gas-phase reaction BH2(NiPr2) → BH2(NHiPr) + propene / ωB97M-V//PBE0-D3(BJ) (remark: not checked against measurements) / heat of reaction at 298 K (ΔH, negative if exothermic): 68.0 kJ/mol / reaction Gibbs energy, ΔrG, at T = 298 K and p = 1 bar: 11 kJ/mol / reaction Gibbs energy, ΔrG, at T = 500 K and p = 1 bar: -28 kJ/mol / reaction Gibbs energy, ΔrG, at T = 700 K and p = 1 bar: -67 kJ/mol
single Zr atom on freestanding 1T-SnS₂ monolayer with one S vacancy in the top S layer, binding site reached from above the sheet / r2SCAN+rVV10 / Hirshfeld-partitioned spin magnetization on Zr: 0.00 Bohr magnetons / total magnetization: 0 Bohr magnetons
reaction Co(Me-amd)* + H* → Co* + HMe-amd* on Al/Co-terminated CoAl(110), HMe-amd: N,N'-dimethylacetamidine, Me-amd: N,N'-dimethylacetamidinate / rev-vdW-DF2 (remark: this method missed its lab check; the program warned about an electronic state) / E_act vs. separately adsorbed reactants: 1.40 eV
single Ru adatom on Bi-substituted W(110) (Bi in 1/4 of the top layer) / DFT (PBEsol) (remark: the same calculation in r2SCAN+rVV10 missed its lab check on metal adatoms; the adatom is metastable, as it's lower once it enters or rearranges the surface; probably depends on the cell's size; the added element's arrangement is assumed) / E_ads (vs. isolated atom, negative = bound): -6.531 eV
GaAs (F-43m), interstitial Li at the coherent twin boundary on (111), a rotation twin, charge +1, relative to its lowest site in the bulk on the polar fault's lower-energy side / PBEsol on rescaled r2SCAN geometries (VASP) (remark: not checked against measurements; uncertain by about 0.005 eV from the potential step across the fault) / E_seg (0.0 Å from the fault midplane, coordinated by 3 As + 3 Ga): -0.044 eV
CH₂CHCH* → CHCHCH* + H* step on the Si-terminated IrSi(011) slab (axes b < a < c) / RPBE//rev-vdW-DF2 / reaction barrier measured from the adsorbed reactant: 0.72 eV
near-interfacial V_O in an amorphous Al₂O₃/SiO₂ bilayer, both layers amorphous, 2.6 Å deep in the a-Al₂O₃ layer measured from interface 1, bonded to 3 Al / TASK (remark: one site in one model; not converged with the cell's size; the same calculation in HSE06 missed its lab check) / ε(0/-2) − E_VBM, a-Al₂O₃: 5.00 eV
amorphous SiO₂ with 4.1 OH/nm², reaction O-H* + Ru(tmm)(CO)3 → O-Ru(CO)3(tmm·H)* (Ru(tmm)(CO)3 = tricarbonyl(trimethylenemethane)ruthenium) at a full inhibitor layer of trimethoxy(phenyl)silane (bound by SiPh(OMe)3 + H* → SiC8H11O2* + CH4O; 2.1 per nm²), less one molecule per cell,, supercell area 1.45 nm², p_gas = 10 Pa / transition-state theory on optB88-vdW//r2SCAN+rVV10 (remark: not checked against measurements; from a constrained structure, not a true saddle; one patch of a glass that a learned potential made; the product can fall back, so it assumes a further step that takes 1 s; the reference layer relaxed to a lower form; the slab has a lower form; with estimated vibrations) / log10(net TOF / s⁻¹) at 150 °C, without competing reactions: -8.6 / log10(net TOF / s⁻¹) at 250 °C, without competing reactions: -7.5 / log10(net TOF / s⁻¹) at 350 °C, without competing reactions: -8.2
amorphous InGaZnO4 (cooled at 270 K/ps), Zn atom (bonded to 4 O at 1.91 to 2.09 Å), defect-free, quenched sample 5 / HSE06 on r2SCAN geometries (remark: such values missed their lab check; a learned potential made the glass) / electric quadrupole interaction constant C_Q(⁶⁷Zn): 25.0 MHz
free pair of neutral antimony and platinum atoms, lowest-lying state found, central collision (b = 0), energy in the centre-of-mass frame / scalar-relativistic LDA (remark: not checked against measurements; lacks spin-orbit coupling, which matters here) / distance of closest approach r0 at E = 1 eV: 1.843 Å / distance of closest approach r0 at E = 3 eV: 1.792 Å / distance of closest approach r0 at E = 10 eV: 1.674 Å / distance of closest approach r0 at E = 30 eV: 1.501 Å / distance of closest approach r0 at E = 100 eV: 1.256 Å
gaseous AsHMe, name: hydrido(methyl)arsenic / binary-encounter-Bethe (BEB) theory on Hartree-Fock orbitals with an ωB97M-V threshold (remark: not checked against measurements) / maximum total electron ionization cross section σ_max: 7.59 Å² / position of the maximum in the electron ionisation cross-section: 61 eV
tetragonal-phase (P4mm) BaTiO₃(001) with IrO₂-terminated SrIrO₃(001) top and bottom contacts shorted together, single-domain BaO-terminated slab, 17 cation layers thick, cubic perovskite SrIrO₃ constrained to the slab's in-plane lattice, abrupt contacts / LDA on r2SCAN+rVV10 geometries (remark: not checked against measurements; a band edge is near the Fermi level in r2SCAN+rVV10, so carriers may spill into the film) / electric field in the film perpendicular to the interfaces (positive in the polarisation direction): -2.2 MV/cm
bare CoSi₂(111) slab whose topmost trilayer is Si–Co–Si, Cl atom (in Cl3Hf; bonded to Hf) of reacted HfCl4 (split into Cl3Hf (on Co and Si) and Cl (on Co and Si)), adsorbed at a surface density of 0.91 × 10¹⁴ per cm² / PBEsol ΔSCF on r2SCAN+rVV10 geometries (remark: its lab check passed, but had no case like this; other products may be lower) / Cl 2p3/2 BE (vs. EF, one-point calibration to experiment): 198.37 eV
the reaction Rh(C2H4)2(acac)(g) + 3 (CH3)2NNH2(g) → Rh(s) + 3 CH3NCH2(g) + 2 C2H4(g) + 3 HCN(g) + 2 CO(g) + 13/2 H2(g), acac: acetylacetonate / r2SCAN+rVV10//rev-vdW-DF2 (remark: this method missed its lab check, putting depositions too far uphill) / electronic reaction energy ΔEr: 10.20 eV / free energy change of the reaction at 200 °C, 1 bar of each gas: -0.51 eV / free energy change of the reaction at 300 °C, 1 bar of each gas: -2.32 eV / free energy change of the reaction at 400 °C, 1 bar of each gas: -4.14 eV
H at an interstitial site in amorphous In-Ga-Zn oxide (In:Ga:Zn = 4:2:3 at. ratio), Δμ = 0 relative to ½H₂, EF = CBM, sample 2 with 168 atoms / HISS (remark: a learned potential made the glass; the activation energy is too high, to judge by measurements; the highest saddle's energy is only estimated) / combined formation (lowest) and long-range migration energy, E_f + Eb, in the +1 charge state: 0.43 eV
aqueous reaction H3PO4 + [BF(OH)2(OSiH3)]⁻ → [P(O)(OH)2(OBF(OH)2)]⁻ + SiH3(OH), undissociated species, c = 1 mol/L, pure H2O as implicit solvent only / PBE0-D3(BJ)/SMD//B3LYP-D4 (remark: checked against only a few measurements) / ΔG of reaction (25 °C): -35.4 kJ/mol